{"formula": "La3P2", "sg": "No. 166", "case": "(11-20)-oriented surface, 6.2 Å slab", "xc": "WC", "electron work function [eV]": 2.34}
{"formula": "Pb8Cd2Te3SSe6", "sg": "No. 6", "xc": "HSE06", "remark": "doubtful: it includes the strain energy of another functional's geometry", "energy relative to the composition-weighted average of Pb4CdS2Se3 and Pb4CdTe2Se3 in their R3m forms [meV atom⁻¹]": 4.220}